1. W-site Pt in amorphous W4N, averaged over the different sites: RPBE on r2SCAN geometries (remark: not checked against measurements; a learned potential made the glass) substitutional formation energy referenced to bulk Pt and bulk W -0.28 eV
2. rutile SnO2 (P42/mnm), Bi on Sn's site, in its lowest form at each charge: DFT-HSE06 (remark: not checked against measurements) algebraically smallest eigenvalue of Pij, the elastic dipole tensor, in the -1 charge state with EF at the valence-band edge (positive if the crystal expands) 14.7 eV, middle principal elastic dipole moment at charge -1, Fermi level at VBM (sign convention: positive expands the crystal) 22.5 eV, highest principal component of the elastic dipole tensor, P_max (charge state -1, Fermi level at the valence band maximum, positive for expansion of the host) 25.0 eV
3. IrH(PF3)4···Cl pre-reaction complex for gas-phase abstraction leading to Ir(PF3)4 + HCl, calculated as a doublet: PW6B95-D3(BJ)//ωB97X-D3(BJ) (remark: not checked against measurements; strong spin-orbit coupling is left out) ΔH(298 K) relative to separated reactants -116.1 kJ mol⁻¹
4. h-BN (P63/mmc), Be on B's site, at the measured lattice, charge -1: DFT-r2SCAN (remark: such values missed their lab check) initial-state N 1s core-level binding-energy shift relative to the perfect crystal, averaged over 3 atoms 1.6 Å from the defect center -2.52 eV, initial-state N 1s core-level binding-energy shift relative to the perfect crystal, averaged over 3 atoms 2.9 Å from the defect center -1.06 eV, initial-state N 1s core-level binding-energy shift relative to the perfect crystal, averaged over 2 atoms 3.3 Å from the defect center -0.57 eV
5. gaseous Rh(allyl)3, name: tris(allyl)rhodium: G0W0@ωB97X-D3(BJ)//ωB97X-D3(BJ) (remark: not checked against measurements) binding energy of occupied level 1 counted down from the HOMO, degenerate levels counted once 7.7 eV, binding energy of occupied level 2 counted down from the HOMO, degenerate levels counted once 8.0 eV, binding energy of occupied level 3 counted down from the HOMO, degenerate levels counted once 8.2 eV, binding energy of occupied level 4 counted down from the HOMO, degenerate levels counted once 8.5 eV, binding energy of occupied level 5 counted down from the HOMO, degenerate levels counted once 9.7 eV, binding energy of occupied level 6 counted down from the HOMO, degenerate levels counted once 10.6 eV
6. reaction Al(CH3CH(CH2)CH3)3* → Al(CH3CH(CH2)CH3)2* + CH3CH(CH2)CH3* on Al/Sc-terminated Al3Sc(111) precovered with 2.0 Me-amd per nm², 2.03 nm² cell, Me-amd: N,N'-dimethylacetamidinate: rev-vdW-DF2 (remark: the layer rearranges into a higher form than its reference, and a lower one may exist) breaking Al-C bond distance at the TS 2.56 angstrom, modulus of the imaginary harmonic frequency of the transition structure on a rigid slab 46 cm⁻¹, net Bader charge of the adsorbate at the transition state -1.05 e, ZPE correction to the forward barrier -0.02 eV
7. cubic Ga3AlP4 (P-43m, no. 215), Nb-on-Al substitution (NbAl), ordered alloy, at the chemical-potential limit that minimizes the defect formation energy, μ_Nb = -1.22 eV and μ_Al = -0.5 eV referenced to the elements: r2SCAN with HSE06 band edges (remark: not checked against measurements) formation energy E_f of the defect with charge +2 for a Fermi level at the top of the valence band 1.76 eV, formation energy E_f of the defect with charge +1 for a Fermi level at the top of the valence band 2.00 eV, formation energy E_f of the defect with charge 0 for a Fermi level at the top of the valence band 2.72 eV, formation energy E_f of the defect with charge -1 for a Fermi level at the top of the valence band 4.93 eV, ΔHf (EF = E_VBM + Eg/2) 2.72 eV
8. the aqueous reaction CH3C(O)OOH + SiF2(OH)(CH2SiH3) → CH3COOH + SiF2(OH)(OCH2SiH3), undissociated molecules at 1 mol/L in pure water, no explicit solvent: ωB97M-V/C-PCM//B3LYP-D4 (remark: checked against only a few measurements) reaction free energy at 25 °C -299.8 kJ mol⁻¹